DFT results

compound & symmetry & case & theory & remark & frequency at which the cumulative κ$_L$ reaches 50% of its total [THz] & MFP below which phonons contribute 50% of the lattice thermal conductivity [nm] \\
\hline
ZnInGaO$_4$ & R3m & B$_\text{In}$ defect, ordered model, charge +3, 1 unpaired electron, B relaxed off the site, no free-carrier scattering, 1e20 defects/cm³, 300 K, relaxation-time approximation & HSE06 (partly with r2SCAN force constants) + T-matrix and Boltzmann transport & the same calculation in r2SCAN missed its lab check on dopants that give free carriers; the defect's scattering is probably a little low; leaves out scattering by the defect's spin or reorientation; the real, disordered material conducts heat much less well & 1.3 & 220 \\